Simulation summary

oxygen-vacancy–sulfur complex near the interface of an amorphous SiO2 film on amorphous InGaZnO4, z = 6.4 Å into amorphous InGaZnO4, with z = 0 at interface 1 | TASK (remark: one site in one model; a metastable level in HSE06; the glass itself may hold the carrier; includes a wider rearrangement of the stack; an unsure charge correction; the same calculation in HSE06 missed its lab check) | transition level above valence band of amorphous InGaZnO4 (+4/+3) 2.08 eV | transition level above valence band of amorphous InGaZnO4 (+3/+2) 0.19 eV